First-principles data

| Crystal | System | Theory | Remark | Result |
|---|---|---|---|---|
| clean Ru(0001) | Si atom (in ClSi; bonded to Cl, and to 3 Ru of the surface) of reacted SiH3Cl (split into ClSi (on Ru) and 3 × H (on Ru)), adsorption density 0.99 nm⁻² | RPBE ΔSCF on r²SCAN+rVV10 geometries | not checked against measurements; other products may be lower | core-level Si 2p3/2 binding-energy shift (relative to Si bonded to 3 H and Cl in gaseous SiH3Cl, after adding the adsorbate-free surface's work function) -3.32 eV |
| melt-quenched amorphous InGaZnO₄ (quench rate 270 K/ps) | In atom (bonded to 5 O; 3.97 Å from the defect) at an O vacancy holding two H (charge 0; as two H on metals; the missing O was bonded to 2 In and 2 Zn; nearest metals Zn at 1.8 Å, Zn at 2.0 Å, In at 2.2 Å, Ga at 3.4 Å and Ga at 3.5 Å) | r2SCAN meta-GGA | such values missed their lab check, which had only other elements; a learned potential made the glass; includes a lasting rearrangement of the glass | quadrupole coupling C_Q of ¹¹⁵In 278 MHz; field-gradient asymmetry η 0.69 |
| methylated a-SiO₂ representing SiOCH, with surface densities of 2.8 nm⁻² for Si-CH₃ and 1.4 nm⁻² for OH | reaction O-H* + HfCl4 → O-HfCl3* + HCl at a full inhibitor layer of acetic acid (bound by AcOH + OH* → C2H3O2* + H2O; 0.7 per nm²), A = 1.45 nm² per cell | HSE06-D3(BJ)//r²SCAN+rVV10 | not checked against measurements; one patch of a glass that a learned potential made; the slab may have a lower form | transition-state energy (relative to the separated reactants) 0.15 eV; activation barrier (from the adsorbed state) 1.30 eV; shift of the transition-state energy by the inhibitor (inhibited less uninhibited surface, each at its best site) 0.54 eV; reaction energy (from the separated reactants to the adsorbed products) -0.10 eV; reaction energy (from the separated reactants to the separated products) 0.17 eV |
| baddeleyite-type HfO₂ | substitutional phosphorus on the hafnium site, charge +1, C1 symmetry, local vibrational mode: the 3rd highest of 4, mainly a stretch of O-P | HSE06 at r²SCAN's lattice | its lab check passed, but had no case like this | harmonic wavenumber 970 cm-1 |
| B adatom layer on the (111) face of molybdenum | in-plane cell area 1.2 nm² | RPBE//rev-vdW-DF2 | - | mean formation energy per adsorbate (0.8 per nm², against BH3(g) and H2(g)) -1.04 eV; mean formation energy per adsorbate (2.5 per nm², against BH3(g) and H2(g)) -1.70 eV; mean formation energy per adsorbate (8.3 per nm², against BH3(g) and H2(g)) -1.56 eV; mean formation energy per adsorbate (11.6 per nm², against BH3(g) and H2(g)) -1.53 eV; mean formation energy per adsorbate (17.5 per nm², against BH3(g) and H2(g)) -1.43 eV; mean formation energy per adsorbate (23.3 per nm², against BH3(g) and H2(g)) -1.36 eV |
| atomic N on the Rh(110) surface | 1.6 N atoms/nm², most stable site | rev-vdW-DF2 | - | vibrational frequency of N in the fixed host (lowest of three modes) 174 cm⁻¹; vibrational frequency of N in the fixed host (middle of three modes) 562 cm⁻¹; vibrational frequency of N in the fixed host (highest of three modes) 634 cm⁻¹ |
| amorphous In-Zn oxide (In:Zn = 1:1) | hydroxyl's O at interstitial H (charge +1) | HSE06 ΔSCF on r²SCAN geometries | a learned potential made the glass; without the cell's charged background, about 0.2 eV higher per unit of positive charge; some sites aren't minima in HSE06; most sites include a lasting rearrangement of the glass | core-level O 1s binding-energy shift (relative to its element's mean in the defect-free film, mean over the 3 sites where it's bonded to 3 Zn) 1.34 eV |
| Cl-covered Si(100)-p(2×1) with all dimers doubly occupied (one Cl per dimer Si) | C atom (in CH3; bonded to 3 H, and to Si of the surface) of reacted GaMe3 (split into C2H6ClGa (with Cl from the slab, with no bond to the surface) and CH3 (on Si)), adsorption density 0.85 nm⁻² | PBEsol ΔSCF on r²SCAN+rVV10 geometries | not checked against measurements; other products may be lower | core-level C 1s binding-energy shift (relative to C bonded to 3 H and Ga in gaseous GaMe3) -0.39 eV |